Simulation summary

With r²SCAN + Landauer transport, we obtain for H at the Σ9 (114)[1-10] symmetric tilt grain boundary in bcc Mo (interstitial, 2.37 solute atoms per nm²) (remark: this method missed its lab check on pure metals' clean boundaries) a specific resistance added to the clean boundary's of -0.023 fΩ m², a specific resistance of 0.867 fΩ m², a mean electron reflection probability of 51.6 % and a Landauer conductance per area of 0.5948 ×10¹⁵ S/m².

Calculations on a surface Zn atom (bonded to 3 F and O; 1.4 Å below the surface's top heavy atom; one of 4 alike) of fluorinated wurtzite ZnO(10-10), with 11.9 F per nm² with HSE06 ΔSCF on r²SCAN+rVV10 geometries (remark: its lab check passed, but had no case like this; the surface is metastable, as it has a lower form; its calibration, in a metal, may not carry over) yield a core-level Zn 2p3/2 binding energy (from the vacuum level, calibrated to one measured line) of 1028.99 eV.

Calculations on a Ga atom (bonded to 5 O; 3.89 Å from the defect) at an O vacancy holding one H (charge -1; as H on metal; the missing O was bonded to 2 In and 1 Ga; nearest metals In at 1.9 Å, In at 2.5 Å, Ga at 3.1 Å, Ga at 3.7 Å and Ga at 3.8 Å) in amorphous InGaZnO4 with DFT (r2SCAN) (remark: such values missed their lab check; a learned potential made the glass; it may ionize in a larger cell; metals trap two of the electrons, and in HSE06 such forms are almost never as stable as charge +1) yield a quadrupole coupling C_Q of ⁷¹Ga of 17.9 MHz and a field-gradient asymmetry η of 0.34.

With r²SCAN+rVV10, we obtain for a C atom (in C8H22MoN4; bonded to 3 H and N; one of 5 alike) of reacted Mo(NMe2)4 (split into C8H22MoN4 (on W) and 2 × H (on W)) on clean W(110) (areal coverage of 0.88 per square nanometer) (remark: other products may be lower) a shortest bond length C-H of 1.09 Å, a longest bond length C-H of 1.10 Å, a bond length C-N of 1.48 Å and a height above the adsorbate-free surface's top heavy atom of 3.1 Å.